gadolinium scandium sulfide Gd3Sc2S7 (Cm, no. 8) by HSE06 => calculated band-gap energy 0.00 eV
rubidium calcium lanthanum chloride RbCaLaCl6 (P-31c, no. 163) by r2SCAN+rVV10 => EFG Vzz (Rb) 0.78 ×10²¹ V/m², η of the EFG at Rb 0.00, magnitude of e²qQ/h at the Rb site 2.53 MHz, highest Rb NQR frequency 1.26 MHz, EFG Vzz (Ca) 0.151 ×10²¹ V/m², η of the EFG at Ca 0.00
La-Co-In-Sn compound La2CoInSn (P4/mmm, no. 123) by r2SCAN => density of states at the Fermi energy including spin-orbit interaction 0.59 per eV per atom
barium platinum gold arsenide Ba2PtAuAs2 (P-6m2, no. 187) by r2SCAN+rVV10 => real relative permittivity (n² − k²) at 633 nm 4.3, imaginary permittivity ε″ at 633 nm 8.6
Ta2Mo (Cmcm) by r2SCAN => Fermi-level density of states 0.76 per eV per atom
Ba-Au-Ga compound Ba2Au6Ga (P-3m1, no. 164) by r2SCAN => intensity reflection coefficient at 450 nm 55 %, intensity reflection coefficient at 550 nm 59 %, intensity reflection coefficient at 633 nm 56 %, intensity reflection coefficient at 650 nm 56 %
Ti-Co-Ir compound Ti2CoIr9 (P4/mmm, no. 123) by r2SCAN => bare plasma frequency ωpl 4.28 eV, rms band velocity at the Fermi level 3.70 ×10⁵ m/s, product of resistivity and mean free path 11.4 ×10⁻¹⁶ Ω m², minimum unscreened plasma frequency 3.92 eV, Drude plasma energy (maximum over directions) 4.45 eV, resistivity scaling figure of merit ρλ for the best axis 11.0 ×10⁻¹⁶ Ω m²
potassium molybdenum fluoride K2MoF6 (P-3m1, no. 164) by r2SCAN+U => EFG Vzz (K) -0.36 ×10²¹ V/m², η of the EFG at K 0.00, magnitude of e²qQ/h at the K site 0.529 MHz, highest K NQR frequency 0.265 MHz, EFG Vzz (Mo) 20.1 ×10²¹ V/m², η of the EFG at Mo 0.00
Ag-Zn-Al compound AgZn4Al7 (P-3m1, no. 164) by r2SCAN => ⟨V_Bader⟩(Ag) 18.9 Å^3, ⟨V_Bader⟩(Zn) 16.9 Å^3, ⟨V_Bader⟩(Al) 14.4 Å^3
CsMnP2Se7 (C2, no. 5) by r2SCAN+rVV10 => mean atomic volume 28.6 Å³/atom
La-Mg-In compound La2MgIn (P4/mmm, no. 123) by r2SCAN => unscreened Drude plasma energy 2.84 eV, unscreened plasma energy (minimum over polarisation directions) 2.72 eV, lowest volume plasmon energy Ep 11.16 eV, localized surface plasmon resonance quality factor −ε1/ε2 at 633 nm 0.14, solar absorptance αs (opaque) 42 %, daylight transmission at 10 nm thickness 22 %
Mg-Ti-Rh compound Mg2TiRh3 (P4/mmm, no. 123) by r2SCAN => intensity reflection coefficient at 450 nm 49 %, intensity reflection coefficient at 550 nm 48 %, intensity reflection coefficient at 633 nm 52 %, intensity reflection coefficient at 650 nm 54 %
barium calcium antimonide Ba2CaSb2 (Ibam, no. 72) by r2SCAN+rVV10 => ⟨V_Bader⟩(Ba) 33.3 Å^3, ⟨V_Bader⟩(Ca) 16.2 Å^3, ⟨V_Bader⟩(Sb) 62.6 Å^3
Ti-Ta-W compound TiTa8W2 (C2/m, no. 12) by r2SCAN => 3d-projected local density of states at the Fermi level per eV per titanium atom 1.50, 5d-projected local density of states at the Fermi level per eV per tantalum atom 0.87, 5d-projected local density of states at the Fermi level per eV per tungsten atom 0.53
titanium carbide Ti3C2 (Fddd, no. 70) by r2SCAN => mean atomic volume 12.1 Å³/atom
Sr5Rh2Zn5 (C2/m) by r2SCAN => energy width ΔE of the hyperbolic window 0.00 eV, mean imaginary dielectric constant ε₂ due to interband transitions at wavelengths of 800 to 2500 nm 32